When the (010) face of WTa [Cmmm, no. 65] (13.8 Å film) is calculated with GGA-PBE, the work function is 4.8 eV.
When MgNa₂SeS [I2₁2₁2₁, no. 24] is calculated with LDA (remark: doubtful), the hole mass (harmonic mean over directions) is 3.517 m_e.
When CuPt-ordered In₀.₅Al₀.₅P is calculated with HSE06@PBE, the calculated smallest direct gap is 2.174 eV. In the lab, In0.5Al0.5P (alloy, F-43m) shows a smallest direct gap of 2.61 eV (film, 6e+17 carriers per cm³, p-type cladding layer in laser structure, photoreflectance).
When the (010) face of Ba₆SiGeI₄ [Fdd2, no. 43] (3.6 Å film) is calculated with PW91 (remark: doubtful: it includes the strain energy of another functional's geometry), the surface energy is 0.4 J/m².
When the (11-20) surface of Si2CGe [R3m] (6.9 Å film) is calculated with r²SCAN, the work function is 4.6 eV.
When the point defect V(Rb)× in RhKRbF₆ [F4̄3m, no. 216] (36-atom cell) is calculated with GGA-PBE (remark: doubtful), the density of states within about 0.4 eV of the Fermi level is 0.505 states/eV per atom and the spin polarisation near the Fermi level is -81.59 %.
We ran LDA on the (112̄0) face of CV₂ [P3̄m1, no. 164] (7.2 Å film) and found that its density of states within about 0.2 eV of the Fermi level is 0.766 states/eV per atom, its spin polarisation near the Fermi level is 17.95 % and its largest spin moment on one atom is 0.436 μB.
We ran MACE-MPA-0+D3(BJ) (machine-learned potential) on BaSrZrPbO6 [F-43m] and found that its volume is 15 Å³ per atom.
When the point defect N(Ge) in ordered Si₀.₅Ge₀.₅ [Pnma, no. 62] (1 in 16) is calculated with GGA-PBE (remark: doubtful), the substitution energy is 1.5 eV.
When the (110) face of zincblende magnesium telluride (4.6 Å film) is calculated with PET-OMAD-S+D3(BJ) (machine-learned potential), the surface energy is 0.5 J/m².
We ran r²SCAN+D3(BJ) on Sn₂HfS₂Se₄ [Cm, no. 8] and found that its formation energy is -0.8 eV per atom.
We ran GGA-PBE on the (112̄0) face of GaInPAs [R3m, no. 160] (8.3 Å film) and found that its surface energy is 0.4 J/m².